DFT results

O impurity at the Σ9 (114)[1-10] symmetric tilt grain boundary in face-centered cubic Rh, one segregated atom for every 1.23 nm² of boundary by RPBE (remark: only its sign in r2SCAN was checked against measurements; the fracture surfaces are metastable) → Rice-Wang change in work of separation per solute atom, solute at its most stable site on either fracture surface (negative if embrittling) -2.18 eV
Pd at the coincidence-lattice interface between Cu(111) and Si-terminated 3C-SiC(111), areal solute density 1/0.72 nm⁻², commensurate 13:9 surface cells, θ = 13.9°, ε(SiC) = -1.4%, -1.4% by PBEsol (remark: the same calculation in r2SCAN missed its lab check; an idealized interface, with no sites tried inside the SiC; the conductor would break within itself first; includes a transfer of charge that parted faces wouldn't have) → solute-induced change in the work of separation per solute atom in the Rice-Wang model, solute on the SiC side after fracture (negative = embrittling) -0.47 eV
N at the coincidence interface of Ru(0001) with N-terminated WC-type TaN(0001), areal solute density 1/1.01 nm⁻², commensurate 16:13 surface cells, θ = 13.9°, ε(TaN) = 2.2%, 2.2% by RPBE (remark: the same calculation in r2SCAN missed its lab check; an idealized interface, with no sites tried inside the TaN; the fracture surfaces are metastable) → Rice-Wang embrittlement energy per solute atom, signed negative for embrittlers and positive for cohesion enhancers, solute ending up on the Ru fracture surface -2.16 eV
Mn at the Mo/SiO<sub>2</sub> coincidence phase boundary, (110) plane of Mo against the O-terminated (0001) plane of α-quartz SiO<sub>2</sub>, areal solute density 1/1.19 nm⁻², commensurate 17:6 surface cells, θ = 4.7°, ε(SiO<sub>2</sub>) = -0.9%, -4.3% by r2SCAN (remark: this method missed its lab check; an idealized interface, with no sites tried inside the SiO2; the partner has distorted; the conductor would break within itself first; the fracture surfaces are metastable; the bare oxygen-rich face may have a lower form) → Rice-Wang embrittlement energy per solute atom, signed negative for embrittlers and positive for cohesion enhancers, solute ending up on the Mo fracture surface 0.00 eV, ΔW<sub>sep</sub> per unit area, solute staying with the Mo slab on separation 0.00 J m⁻²